Calculated properties

According to r2SCAN+rVV10, an I atom (bonded to 3 W of the surface; one of 4 alike) of reacted SiI4 (split into Si (on W) and 4 × I (on W)) on clean W(110) (at a coverage of 0.88/nm²) (remark: other products may be lower) has a shortest I–W bond length to the surface of 2.81 Å, a longest I–W bond length to the surface of 2.95 Å and a height above the topmost non-hydrogen atom of the adsorbate-free surface of 2.3 Å.